Simulation summary

Ir3Pd [Pm-3m] by LDA -> lowest optical phonon frequency at Γ (imaginary shown as negative) 114.8 cm-1
orthorhombic Pb3Si5 [Amm2, #38] by LDA -> lowest optical phonon frequency at Γ (imaginary shown as negative) 17.51 cm-1